Computed values

Compound; Symmetry; Method; Result
Mg₁₄CuCaO₁₆; P4/mmm, No. 123; DFT-r2SCAN; "bulk/shear modulus ratio 1.34; longitudinal speed of sound 9.24 km s⁻¹; transverse sound velocity 5.65 km s⁻¹; Debye-averaged speed of sound 6.23 km s⁻¹; TD 872 K; glass limit of κ_lat 2.5 W/m-K"
Ag₂TlCsBr₆; R3, No. 146; r2SCAN+rVV10 shifted to the HSE06 gap; "refractive index in the long-wavelength limit 2.25; high-frequency dielectric constant 5.08; RI at 589 nm 2.34; static electronic birefringence 0.013; birefringence at 589 nm 0.196; direct-transition absorption onset at α = 1 × 10⁴ cm⁻¹ 1.33 eV"
C₂₂H₂₀N₂O₃; P1, No. 1; r2SCAN+rVV10; "C45 0.4 GPa; C46 -1.4 GPa; C56 -0.7 GPa"
ScBiS₃; P2₁/m, No. 11; r2SCAN+rVV10; "bulk/shear modulus ratio 2.14; longitudinal speed of sound 3.25 km s⁻¹; transverse sound velocity 1.74 km s⁻¹; Debye-averaged speed of sound 1.95 km s⁻¹; TD 198 K; glass limit of κ_lat 0.44 W/m-K"
Pt₆VTa; P4/mmm, No. 123; DFT-r2SCAN; "L* value 81; CIELAB a* 1; colour coordinate b* -2; chroma C* 2"
HgP₂; P4₃2₁2, No. 96; DFT-r2SCAN; energy separation ΔE to the next valence band 0.00 eV
CoSc₄; I4₁/amd, No. 141; DFT-r2SCAN; "ωp 2.01 eV; root-mean-square Fermi velocity 1.82 ×10⁵ m/s; electrical resistivity times electron MFP 23.9 ×10⁻¹⁶ Ω m²; lowest free-carrier plasma energy 1.93 eV; Drude plasma energy (maximum over directions) 2.04 eV; resistivity scaling figure of merit ρλ for the best axis 23.3 ×10⁻¹⁶ Ω m²"
Zn₂Ag₉Sr₃; Immm, No. 71; DFT-r2SCAN; "ωp 4.29 eV; root-mean-square Fermi velocity 6.65 ×10⁵ m/s; electrical resistivity times electron MFP 19.0 ×10⁻¹⁶ Ω m²; lowest free-carrier plasma energy 3.76 eV; Drude plasma energy (maximum over directions) 5.12 eV; resistivity scaling figure of merit ρλ for the best axis 14.3 ×10⁻¹⁶ Ω m²"
Au₄Ag₃Pd₂; C2/m, No. 12; DFT-r2SCAN; "C11 191 GPa; C12 129 GPa; C13 109 GPa; C22 171 GPa; C23 128 GPa; C33 183 GPa"
VCuRbCl₆; C2, No. 5; r2SCAN+U+rVV10 shifted to the HSE06 gap; "589 nm refractive index for polarization 33° off the c-axis 1.73; refractive index n at 37° from [100] (λ = 589 nm) 1.90; refractive index n along [010] at λ = 589 nm 1.92"
MoUC₂; Pnma, No. 62; DFT-r2SCAN; "bare conduction-electron plasma energy Ep 1.84 eV; smallest eigenvalue of the unscreened plasma frequency tensor 1.30 eV; lowest plasmon frequency 18.17 eV; solar-weighted absorptance of an optically thick sample 47 %; daylight transmission at 10 nm thickness 24 %; hyperbolic bandwidth 0.00 eV"
Ru₇Ca₂B₈; P4₂/m, No. 84; DFT-r2SCAN; "mean Bader atomic volume of calcium 13.2 Å³; mean Bader atomic volume of ruthenium 16.5 Å³; mean Bader atomic volume of boron 8.0 Å³"
NdPaN2Se; I4mm; DFT-r2SCAN; effective mass of electrons 1.70 m0
NpNaK₂Br₆; P2₁/c, No. 14; r2SCAN+U; "E_hull 21 meV atom⁻¹; crystal density 3.95 g/cm^3"
Mg14MnSn; Amm2; DFT-r2SCAN; "shear modulus G 24.6 GPa; Young modulus 61.7 GPa; negative ratio of transverse to axial strain 0.26; crystal density 2.43 g/cm^3; bulk modulus 42.2 GPa; universal anisotropy index A^U 0.08"
Bi₂NdLi₃; P3̄m1, No. 164; DFT-r2SCAN; "shear modulus G 30.7 GPa; Young modulus 73.5 GPa; negative ratio of transverse to axial strain 0.20; crystal density 6.80 g/cm^3; bulk modulus 40.3 GPa; universal anisotropy index A^U 1.1"